Compound & Symmetry & Theory & Cell volume per atom [Å³/atom] \\
\hline
SnVO4 & P-1 & r²SCAN+U & 11 \\